Computed values

formula  symmetry  system  functional  remark  result
S₂Se₂Sn₅Te  #160  -  PET-OMat-S (machine-learned potential)  -  lowest optical phonon frequency at Γ (imaginary shown as negative) -46.99 cm-1
chalcopyrite MgP₂Sn  -  -  DFT (PBEsol)  -  lowest optical phonon frequency at Γ (imaginary shown as negative) 80.40 cm-1
BClSe  #38  uniaxially strained by +1% along [010]  r2SCAN+D3(BJ)  -  lowest optical phonon frequency at Γ (imaginary shown as negative) 63.34 cm-1
S₄Te₂Zr₃  #156  ε_biax = -1% in the (0001) plane  rVV10  -  lowest optical phonon frequency at Γ (imaginary shown as negative) 20.47 cm-1
Ag2In2SnSb  P-4m2  -  DFT (PBEsol)  -  lowest optical phonon frequency at Γ (imaginary shown as negative) 39.55 cm-1
MgN₂Ti  #59  -  PET-OMAD-S (machine-learned potential)  -  lowest optical phonon frequency at Γ (imaginary shown as negative) -151.0 cm-1
AlCdGaSe₃Te  #1  ε_biax = +3% in the (100) plane  DFT (PBEsol)  -  lowest optical phonon frequency at Γ (imaginary shown as negative) 56.27 cm-1; orientationally averaged electronic relative permittivity ε_r,∞ 7.565; static refractive index n(0) averaged over directions 2.750
Hf₂S₂SeTe  #156  -  rVV10  -  lowest optical phonon frequency at Γ (imaginary shown as negative) 21.27 cm-1
Mn₂RuSi  #47  -  DFT (PBEsol)  doubtful  lowest optical phonon frequency at Γ (imaginary shown as negative) 142.6 cm-1
SrCuGe3  I4mm  -  r2SCAN meta-GGA  -  lowest optical phonon frequency at Γ (imaginary shown as negative) 98.06 cm-1
Ga₂Zr  #63  -  HSE06 hybrid DFT  -  lowest optical phonon frequency at Γ (imaginary shown as negative) 69.57 cm-1
Be2Sn2PAs3  C2  +3% biaxial strain in the (001) plane, other dimensions held  HSE06 hybrid DFT  -  lowest optical phonon frequency at Γ (imaginary shown as negative) 91.84 cm-1
Al₃O₈ScZn₂  #166  -  r2SCAN meta-GGA  -  lowest optical phonon frequency at Γ (imaginary shown as negative) 171.7 cm-1
PbS₄Sr₂Zn  #10  -  r2SCAN meta-GGA  -  lowest optical phonon frequency at Γ (imaginary shown as negative) -104.5 cm-1; orientationally averaged electronic relative permittivity ε_r,∞ 6.219; static refractive index n(0) averaged over directions 2.494
AuSnSr  #194  -  WC  doubtful: it relaxed to a cell whose proportions differ from the given one's by over 8%  lowest optical phonon frequency at Γ (imaginary shown as negative) 33.93 cm-1
TaW₅  #65  external pressure of 3 GPa  DFT (PBEsol)  -  lowest optical phonon frequency at Γ (imaginary shown as negative) 150.8 cm-1